First-principles data

DFT (LDA) gives antimony at a substitutional site in fcc Ni (1 out of 27) (remark: doubtful) a cell spin magnetic moment of 13.12 μ_B.
DFT (PBEsol) predicts that Br substituting for S (site 3 of 3) in a sheet of N2S3Cl2 (1 in 15) has a cell spin magnetic moment of 1 μ_B and a maximum local spin moment of 0.158 μ_B.